[r2SCAN+rVV10] bare W(110), surface W atom (bonded to 10 W, and to Cl and Si of the adsorbate; 0.1 Å above the adsorbate-free surface's top heavy atom; one of 5 alike) beside reacted Si2Cl6 (split into ClSi (on W), Cl2Si (on W) and 3 × Cl (on W)), coverage 0.88 per nm² (remark: other products may be lower): shortest bond length W-W = 2.70 Å, longest bond length W-W = 3.23 Å, bond length W-Cl (to the adsorbate) = 2.58 Å, bond length W-Si (to the adsorbate) = 2.83 Å